Calculations on a surface O atom (bonded to H and Si, and to Sn of the adsorbate; donating an H bond to O; 0.3 Å below the adsorbate-free surface's top heavy atom) beside intact adsorbed Sn(OMe)4 on α-cristobalite SiO2(101) slab with single (Q3) silanols at a coverage of 4.9 nm⁻² (adsorbed at an areal density of 0.61/nm²) with HSE06 ΔSCF on r2SCAN+rVV10 geometries (remark: its lab check passed, but had no case like this) yield an O 1s core-level binding energy (CLBE, from the surface's pre-adsorption vacuum level, aligned to one measured peak) of 538.75 eV and an O 1s BE shift from the substrate signal of 0.80 eV.
Calculations on a surface O atom (bonded to 2 H and Hf; donating an H bond to Cl, donating an H bond to O; 2.8 Å below the adsorbate-free surface's top heavy atom) beside intact adsorbed TiCl4 on amorphous HfO2 surface with OH at an areal density of 6.7 nm⁻² (adsorbed at an areal density of 0.84/nm²) with HSE06 ΔSCF on r2SCAN+rVV10 geometries (remark: its lab check passed, but had no case like this; one small patch, and a learned potential made the glass; a bond of the surface opens) yield an O 1s core-level binding energy (CLBE, from the surface's pre-adsorption vacuum level, aligned to one measured peak) of 537.50 eV and an O 1s BE shift from the substrate signal of 3.15 eV.